When TiV$_{2}$Co$_{6}$Sn$_{3}$ (Immm) (under 16 GPa pressure) is calculated with mBEEF, the total magnetic moment per atom is 0.67 μB per atom.